First-principles data

wurtzite GaN with Y on 33.3% of the cation sites, (0001) film at -3% biaxial strain, one quasi-random Ga32Y16N48 cell; GGA-PBEsol (remark: the same calculation in r2SCAN+rVV10 missed its lab check); optical permittivity perpendicular to c: 6.53; optical permittivity along c: 6.65
wurtzite AlN with B on 12.5% of the cation sites and La on 12.5% of the cation sites, stress-free, one quasi-random Al36B6La6N48 cell; r2SCAN meta-GGA (remark: the same calculation in r2SCAN+rVV10 missed its lab check); optical permittivity perpendicular to c: 5.00; optical permittivity along c: 5.10
B-doped wurtzite GaN with B on 4.17% of cation sites, (0001) film, εxx = εyy = +2%, single SQS cell (Ga46B2N48); DFT-LDA (remark: the same calculation in r2SCAN+rVV10 missed its lab check); optical permittivity perpendicular to c: 5.84; optical permittivity along c: 5.85
wurtzite-structure AlN containing 4.17 at.% lithium and 8.33 at.% titanium relative to total cations, zero stress, one Al42Ti4Li2N48 special quasirandom structure (SQS); r2SCAN+rVV10 (remark: this method missed its lab check); optical permittivity perpendicular to c: 4.56; optical permittivity along c: 4.82
Sc-doped wurtzite GaN with Sc on 8.33% of cation sites, (0001) film, εxx = εyy = +3%, single SQS cell (Ga44Sc4N48); r2SCAN+rVV10 (remark: this method missed its lab check); optical permittivity perpendicular to c: 5.74; optical permittivity along c: 5.73
wurtzite GaN with Sc on 33.3% of the cation sites, with the dopants filling adjacent basal planes in turn, stress-free, Ga32Sc16N48 cell; r2SCAN+rVV10 (remark: this method missed its lab check); optical permittivity perpendicular to c: 5.85; optical permittivity along c: 5.82
Lu-doped wurtzite AlN with Lu on 41.7% of cation sites, zero stress, one Al28Lu20N48 special quasirandom structure (SQS); GGA-PBEsol (remark: the same calculation in r2SCAN+rVV10 missed its lab check); optical permittivity perpendicular to c: 5.66; optical permittivity along c: 5.91
wurtzite Al0.83Sc0.17N with Lu on 4.17% of the cation sites, stress-free, one quasi-random Al38Sc8Lu2N48 cell; GGA-PBEsol (remark: the same calculation in r2SCAN+rVV10 missed its lab check); optical permittivity perpendicular to c: 5.12; optical permittivity along c: 5.35
Sr-doped wurtzite Zn0.67Mg0.33O with Sr on 8.33% of cation sites, zero stress, one Zn28Mg16Sr4O48 special quasirandom structure (SQS); r2SCAN+rVV10 (remark: this method missed its lab check); optical permittivity perpendicular to c: 3.63; optical permittivity along c: 3.68
wurtzite-structure AlN containing 8.33 at.% magnesium and 4.17 at.% tantalum relative to total cations, zero stress, one Al42Mg4Ta2N48 special quasirandom structure (SQS); r2SCAN meta-GGA (remark: the same calculation in r2SCAN+rVV10 missed its lab check); optical permittivity perpendicular to c: 4.36; optical permittivity along c: 4.58
wurtzite-structure AlN containing 16.7 at.% magnesium and 16.7 at.% hafnium relative to total cations, (0001) film, εxx = εyy = +2%, single SQS cell (Al32Mg8Hf8N48); r2SCAN+rVV10 (remark: this method missed its lab check); optical permittivity perpendicular to c: 4.80; optical permittivity along c: 5.07
wurtzite-structure GaN containing 8.33 at.% zinc and 8.33 at.% tin relative to total cations, zero stress, one Ga40Zn4Sn4N48 special quasirandom structure (SQS); GGA-PBEsol (remark: the same calculation in r2SCAN+rVV10 missed its lab check); optical permittivity perpendicular to c: 6.35; optical permittivity along c: 6.64
wurtzite-type AlN containing 4.17 at.% substitutional arsenic on an anion basis, no applied stress or strain, modeled with an Al48N46As2 cell; DFT-LDA (remark: the same calculation in r2SCAN+rVV10 missed its lab check); optical permittivity perpendicular to c: 4.74; optical permittivity along c: 5.05
wurtzite-structure Al0.67Sc0.33N containing 4.17 at.% calcium and 4.17 at.% titanium relative to total cations, zero stress, one Al28Sc16Ti2Ca2N48 special quasirandom structure (SQS); HSE06 hybrid DFT (remark: the same calculation in r2SCAN+rVV10 missed its lab check); optical permittivity perpendicular to c: 4.90; optical permittivity along c: 5.15
B-doped wurtzite AlN with B on 20.8% of cation sites, zero stress, one Al38B10N48 special quasirandom structure (SQS); HSE06 hybrid DFT (remark: the same calculation in r2SCAN+rVV10 missed its lab check); optical permittivity perpendicular to c: 4.29; optical permittivity along c: 4.46
wurtzite-structure AlN containing 6.25 at.% magnesium and 2.08 at.% molybdenum relative to total cations, zero stress, one Al44Mg3MoN48 special quasirandom structure (SQS); HSE06 hybrid DFT (remark: the same calculation in r2SCAN+rVV10 missed its lab check); optical permittivity perpendicular to c: 4.29; optical permittivity along c: 4.53
wurtzite-structure AlN containing 16.7 at.% calcium and 16.7 at.% silicon relative to total cations, (0001) film, εxx = εyy = +2%, single SQS cell (Al32Ca8Si8N48); r2SCAN+rVV10 (remark: this method missed its lab check); optical permittivity perpendicular to c: 4.54; optical permittivity along c: 4.61
wurtzite AlN with 8.33% Be on the cation sublattice and 8.33% O on the anion sublattice, zero stress, one Al44Be4N44O4 special quasirandom structure (SQS); r2SCAN+rVV10 (remark: this method missed its lab check); optical permittivity perpendicular to c: 4.08; optical permittivity along c: 4.25
Mg-doped wurtzite Al0.75Sc0.25N with 12.5% cation substitution and compensating N vacancies on 4.17% of N sites, zero stress, one Al30Sc12Mg6N46 special quasirandom structure (SQS); HSE06 hybrid DFT (remark: the same calculation in r2SCAN+rVV10 missed its lab check); optical permittivity perpendicular to c: 4.65; optical permittivity along c: 4.87
wurtzite GaN with 8.33% Zn on the cation sublattice and 8.33% O on the anion sublattice, zero stress, one Ga44Zn4N44O4 special quasirandom structure (SQS); r2SCAN meta-GGA (remark: the same calculation in r2SCAN+rVV10 missed its lab check); optical permittivity perpendicular to c: 5.30; optical permittivity along c: 5.47
wurtzite Al0.83Sc0.17N with La on 8.33% of the cation sites, stress-free, one quasi-random Al36Sc8La4N48 cell; r2SCAN meta-GGA (remark: the same calculation in r2SCAN+rVV10 missed its lab check); optical permittivity perpendicular to c: 5.07; optical permittivity along c: 5.22
wurtzite AlN with Lu on 16.7% of the cation sites, (0001) film at +1% biaxial strain, one quasi-random Al40Lu8N48 cell; GGA-PBEsol (remark: the same calculation in r2SCAN+rVV10 missed its lab check); optical permittivity perpendicular to c: 5.06; optical permittivity along c: 5.28
Sc-doped wurtzite GaN with Sc on 33.3% of cation sites, zero stress, one Ga32Sc16N48 special quasirandom structure (SQS); DFT-LDA (remark: the same calculation in r2SCAN+rVV10 missed its lab check); optical permittivity perpendicular to c: 6.15; optical permittivity along c: 6.36
wurtzite-structure AlN containing 25 at.% zinc and 25 at.% hafnium relative to total cations, zero stress, one Al24Zn12Hf12N48 special quasirandom structure (SQS); GGA-PBEsol (remark: the same calculation in r2SCAN+rVV10 missed its lab check); optical permittivity perpendicular to c: 6.01; optical permittivity along c: 6.33